Task: estimate the GW (G0W0 from PBEsol) result for ScInAlN3 (space group P3m1).
Answer: calculated direct band gap 3.520 eV